Formula; Symmetry; Method; Remark; Formation energy [eV/atom]
rhombohedral Ba2MnIn2O6; R-3m, rhombohedral; OFR2; doubtful: it includes the strain energy of another functional's geometry; -1.9
hexagonal UPtGe; P-62m, hexagonal; DFT-HSE06; doubtful: it includes the strain energy of another functional's geometry; -1.0
orthorhombic Cu2BiSbS2F4; Amm2, orthorhombic; PET-MAD-S 1.6 (machine-learned potential); -; -1.4
rhombohedral MgPb3S4; R-3m, rhombohedral; vdW-DF2; -; -0.9
orthorhombic MgLa3S; Pmmm, orthorhombic; SevenNet-0 (machine-learned potential); doubtful: it relaxed to a cell whose proportions differ from the given one's by over 8%; -0.7
monoclinic FeCo2S4; C2/m, monoclinic; DFT (LDA); doubtful: it includes the strain energy of another functional's geometry; -0.7
trigonal Nb4V2Mo3; P-3m1, trigonal; PET-OMat-S (machine-learned potential); -; 0.0
cubic VCu7; Fm-3m, cubic; DFT-HSE06; -; 0.1